Simulation summary

Crystal	System	Functional	Reaction enthalpy at 298 K [eV]
reaction MoO2(acac)2(g) + 7/4 BH3(g) → Mo(s) + 7/4 BH2OC(CH3)(CHC(CH3)(O))(g) + 5/4 CO2(g) + 7/4 H2(g)	acac: acetylacetonate	CCSD(T) with measured sublimation enthalpies	-2.39